Computed values

## α-cristobalite SiO2(101) slab bearing 4.9 single silanols (≡Si-OH) per square nanometer of surface, loss peak (mostly the antisymmetric deformation of CH3 bonded to Si) in the infrared difference spectrum (after less before, reacting groups only, field normal to the surface, 20 cm-1 line width) of the step O-SiMe3* + SiH2Cl2 → O-SiH2Cl* + SiMe3Cl (earlier: SiMe3(NMe2) binds at O-H and loses NMe2 as HNMe2), lateral cell size 1.6 nm²
r²SCAN+rVV10 results
remark: such values missed their lab check in r2SCAN+rVV10; the product may have lower forms
harmonic wavenumber: 1463 cm-1